Crystal  Space group  System  Theory  Remark  Result
zinc-blende Si0.5Ge0.5  F-43m  -  LDA  -  isotropic shear modulus μ (Hill approximation) 62.35 GPa; polycrystalline Young's modulus (Hill) 150.6 GPa; elastic stiffness coefficient c11 148.5 GPa; elastic stiffness coefficient c12 54.39 GPa; elastic stiffness coefficient c44 75.26 GPa; Poisson's ratio (Hill) 0.207
trigonal ordered In0.5Ga0.5S0.5Se0.5  P3m1  Cl-on-S substitution (Cl(S)) (next to 3 In), 1 out of 8  PBE+D3(BJ)  doubtful: the moment doesn't fit the electron count, so bands are partly filled on this k-mesh  net spin magnetic moment per cell 0.555 μ_B; maximum spin magnetic moment on a single atom 0.039 μ_B
rock-salt ZrN  Fm-3m  neutral Zr vacancy, 32-atom cell  optB86b-vdW  -  D(E) averaged from about 0.4 eV below to about 0.4 eV above EF 0.329 states/eV per atom
cubic ZnN2O6  Pa-3  Au-on-Zn substitution (Au(Zn)), 1 out of 4  HSE06@PBE  doubtful  computed largest gap near EF 2.274 eV